RPBE//r2SCAN+rVV10 run on silicon (100)-(2×1) with a single hydrogen on each dimer atom, after 1.7 H per nm² are replaced by bromine, removal of one surface atom as SiBr2(g), 1.18 nm² cell (remark: not checked against measurements; an upper bound) finished: E_removal (easiest site found, any ligands from the surface) = 4.78 eV